With optB86b-vdW, we obtain for a neutral thallium antisite on the sulfur site (Tl<sub>S</sub>) in chalcopyrite CuTlS<sub>2</sub> (pure-element reservoirs, 32-atom supercell) (remark: doubtful: it includes the strain energy of another functional's geometry) an E<sub>form</sub> of 0.93 eV.
With MACE-MPA-0 (machine-learned potential), we obtain for a neutral platinum antisite on the nickel site (Pt<sub>Ni</sub>) in Pt<sub>2</sub>NiCu<sub>5</sub> [Pbam] (pure-element reservoirs, 32-atom supercell) an E<sub>form</sub> of -0.14 eV.
With r2SCAN meta-GGA, we obtain for a neutral gallium vacancy (V<sub>Ga</sub>) in ordered Ga<sub>0.25</sub>Al<sub>0.75</sub>P<sub>0.5</sub>As<sub>0.5</sub> [R3m] (pure-element reservoirs, 32-atom supercell) an E<sub>form</sub> of 4.68 eV.
Calculations on a neutral silicon antisite on the ruthenium site (Si<sub>Ru</sub>) (14-fold site) in WRu<sub>5</sub>Si<sub>4</sub> [P4/mmm] (pure-element reservoirs, 40-atom supercell) with PET-OMAD-S (machine-learned potential) yield an E<sub>form</sub> of 3.16 eV.